Computed values

Within DFT-LDA, Cl at the Br position in Ca₃Cu₂O₄Br₂ (I4/mmm) (10% Cl) is found to have a density of states within about 0.4 eV of the Fermi level of 0.145 states/eV per atom.
Within HSE06 hybrid DFT, the (010) surface of CoTiRhSe4 (Cm) (3.5 Å film) (remark: doubtful: it includes the strain energy of another functional's geometry) is found to have a surface energy of 0.4 J/m2.
Within HSE06 hybrid DFT, Si at the P position in ZrP₂O₇ (Pnnm) (1 in 8) is found to have a lattice constant a of 6.817 Å, a lattice constant b of 8.468 Å, a lattice constant c of 5.406 Å, a mean distance from the doped site to its 4 nearest neighbours of 1.606 Å and a change in volume per atom of 0.046 %.
Y₂Ni₃ZnGe₄ (P4̄m2) was studied in r2SCAN meta-GGA, where its lattice constant a equals 4.048 Å and its lattice constant c equals 9.898 Å.
RhCoNi₂Ag₂ (P1) was studied in HSE12s, where its net magnetic moment equals 0.9 μB/atom.
Within DFT (PBEsol), Si at the Ge position (next to 3 Cu and 6 Sc) in ScCuGe (P31m) (1 in 9) is found to have a density of states within about 0.4 eV of the Fermi level of 0.230 states/eV per atom.
Within PBEsol+DMFT, CoPt₇Ge₄ (Pm) is found to have a largest lasting moment of a d shell in the paramagnet of 0.319 μB, a largest instantaneous moment of a d shell of 1.444 μB and a mass enhancement of the quasiparticles of 1.254.
Within HSEsol, Y₆In₂O (Fm3̄m) is found to have a density of states within about 0.4 eV of the Fermi level of 0.750 states/eV per atom.
Te₅S (P1) was studied in r²SCAN+D3(BJ) (remark: doubtful), where its hole mass (harmonic mean over directions) equals 0.218 m_e.
Within HSE06 hybrid DFT, Tl at the Pb position (site 4 of 4) in Pb₄Sn₂S₃Se₃ (P1) (1 in 8) is found to have a calculated gap between filled and empty levels of 0.000 eV.
Within DFT (PBEsol), a neutral missing S atom (site 2 of 6) in CdZn₅S₆ (Cm) (24-atom cell) is found to have a calculated widest gap near the Fermi level of 1.571 eV and a calculated gap between filled and empty levels of 1.571 eV.
Within r2SCAN meta-GGA, neutral antisite Fe on the Ga sublattice in Cr₂FeGaN (P4/mmm) (30-atom cell) (remark: doubtful) is found to have a largest spin moment on one atom of 3.069 μB.